Calculations on RhSbTe [P213] (temperature: 600, bands: hse06, doping: 19) with Boltzmann transport at a constant relaxation time (r2SCAN's bands fitted to HSE06's, with spin-orbit coupling) yield a S (p = 10¹⁹ cm⁻³, T = 600 K, constant τ) of 449 μV/K, a hole conductivity effective mass at 600 K and a carrier concentration of 10¹⁹ cm⁻³ of 0.32 mₑ, a Fermi surface complexity factor at a hole concentration of 10¹⁹ cm⁻³ and 600 K of 11.4, a p-type power factor maximised over carrier concentration at 600 K for a 10 fs scattering time of 77.2 μW/(cm K²), a maximum p-type power factor along the best axis at 600 K (τ = 10 fs) of 77.2 μW/(cm K²) and a peak σS² along the most favourable axis relative to σS² along the least favourable axis at equal p-type doping (600 K) of 1.0. Calculations on Ga$_{3}$CoYGe [#107] with r²SCAN yield an average interband ε$_{2}$ from 800 to 2500 nm of 35.8, an average 700–1350 nm optical absorption per particle volume for a small spherical nanoparticle in water of 4.7 μm² per μm³ and an average 400–700 nm optical absorption per particle volume for a small spherical nanoparticle in water of 10.8 μm² per μm³. With r²SCAN, we obtain for ThCr2Si2-type Co$_{2}$LaSi$_{2}$ a solar absorption efficiency of a flat surface of 50 %, a light transmittance τ$_{v}$ of a layer of thickness 200 nm under daylight illumination of 0.00 %, a −ε$_{1}$/ε$_{2}$ at 555 nm of 0.00 and a reflectance R at λ = 555 nm of 44 %. With r2SCANh, we obtain for wurtzite-stannite ZnCu$_{2}$GeS$_{4}$ [#31] an E$_{form}$ of -0.60 eV/atom. Calculations on AlBa$_{3}$O$_{5}$ [#62] with HSE yield a computed min. direct gap of 1.87 eV. With r²SCAN, we obtain for Zn$_{3}$Ni$_{2}$Zr [#191] an E$_{form}$ of -0.36 eV/atom. Calculations on ordered Hg$_{0.5}$Cd$_{0.5}$Te$_{0.5}$Se$_{0.5}$ [#160] with HSE06+D3 yield a computed band gap of 0.17 eV. Calculations on In$_{2}$Sr$_{3}$P$_{4}$ [#58] with r2SCAN+rVV10 yield a compression modulus of 49 GPa. With HSE, we obtain for Sr2GeO4 [I4/mmm] a net spin moment of 0.00 μ_B/atom. With perturbation theory (r2SCAN), we obtain for AuSbSe [#29] an electronic dielectric constant supplied to AMSET of 16.5. Calculations on Nb3P [I-4] with r²SCAN yield a volume of 16.5 A^3/atom. Calculations on a (011)-oriented ordered NiGe$_{0.25}$Si$_{0.75}$ surface [#11] (NM calculation) with r²SCAN yield a work function of 4.74 eV. With r2SCAN+rVV10, we obtain for SnSeS [#156] an a-axis lattice thermal conductivity at 300 K (r2SCAN, phonon BTE) of 11.94 W/m-K, a component of the lattice thermal conductivity tensor along b at 300 K (DFT-r2SCAN, BTE) of 11.94 W/m-K, a lattice thermal conductivity along the c axis at 300 K (BTE, r2SCAN) of 1.85 W/m-K, a r2SCAN BTE mean free path Λ$_{50}$ at 50% thermal conductivity accumulation at 300 K of 54.1 nm, an average LTC at 300 K excluding isotope scattering, from r2SCAN Boltzmann transport calculations of 8.71 W/m-K and a four-phonon scattering rate of heat-carrying phonons normalized to their total rate at 300 K (Boltzmann equation, r2SCAN functional) of 4.8 %. With r2SCAN+U, we obtain for CrMn$_{2}$SbO$_{6}$ [#146] a crystallographic density D$_{x}$ of 5.55 g/cc and an E$_{hull}$ (compound itself excluded from the hull) of -2 meV/atom. Calculations on Cd4TeSe3 [R3m] (temperature: 300) with HSE yield a HSE06 κ$_{ph}$(300 K) along the crystallographic c axis from the Peierls–Boltzmann equation of 4.91 W/m-K. Calculations on ZnYGe [#194] with r²SCAN yield a volume of 20.1 A^3/atom. With r²SCAN, we obtain for RbGe [#142] a phonon thermal conductivity κ$_{ph}$ in the direction where it is highest, from the Boltzmann equation with r2SCAN at 300 K of 0.40 W/m-K. Calculations on Sn$_{3}$Ti$_{2}$O$_{10}$ [#113] with TASK yield an excess of the minimum direct energy gap over E$_{g}$ (DFT, TASK functional) of 0.00 eV. With r²SCAN, we obtain for Ta$_{3}$Bi$_{7}$O$_{18}$ [#12] a compression modulus of 85 GPa. With HSE06+D3, we obtain for SeF4 [P212121] an E$_{form}$ of -1.74 eV/atom. With the Bethe-Salpeter equation (on r2SCAN's bands), we obtain for Na2SiO3 [Cmc21] a lowest singlet exciton binding energy from the Bethe–Salpeter equation of 1.291 eV, an exciton singlet–triplet splitting of 221.4 meV, a lowest bright exciton oscillator strength for optimally polarised light of 1.5 per nm³, a first bright exciton's total oscillator strength of 0.49 per nm³, an energy of the first non-dark singlet exciton relative to the lowest singlet of 0.000 meV and an energy offset ΔE of the lowest optically bright exciton from the lowest singlet state of 0.000 meV. Calculations on Y4Mg3Ir2 [P2/m] with r²SCAN yield a phonon-limited resistivity at 300 K along the most conductive direction (r2SCAN) of 41.64 uOhm cm, a resistivity anisotropy ρ$_{max}$/ρ$_{min}$ (r2SCAN) of 1.34, a phonon-limited resistivity at 77 K from the Ziman formula (r2SCAN) of 9.39 uOhm cm, a temperature coefficient of the phonon-limited resistivity at 300 K in r2SCAN of 0.350 % per K, a r2SCAN Drude scattering time τ at 300 K of 9.5 fs and a ħω_p (r²SCAN) of 3.26 eV. With r²SCAN, we obtain for ZnCu$_{2}$SiTe$_{2}$Se$_{2}$ [#1] a shear modulus of elasticity of 30 GPa and an elastic modulus of 77 GPa. With r2SCAN+rVV10, we obtain for Ca$_{3}$Tl$_{2}$I$_{8}$ [#166] an E$_{form}$ of -1.48 eV/atom.